Computed values

Crystal  Space group  Case  Theory  Median optical transition energy [eV]
I1 K1 O2  C2/c, No. 15  -  DFT (PBEsol)  6.628
cinnabar-type HgSe  P3221  +1.2% shear strain between [11-20] and [1-100]  G0W0+BSE  3.988
HSbTe2  C2/m  -  rev-vdW-DF2  2.371
Cu2CdGeS4  Pmn21  at 12 GPa  Hartree-Fock  14.56